[LDA on r2SCAN+rVV10 geometries] (100)-cut slab of B1-GaN (Fm-3m) with 8 cationic layers and vacuum on both sides, 2×2 cell, with 3 H2O taken up on each face per 36 Å² cell (remark: not checked against measurements; it may have no barrier to the lower form; only metastable): total energy minus the energies of bulk wurtzite (B4, P63mc) and isolated H2O at 0 K = 673.4 meV per cation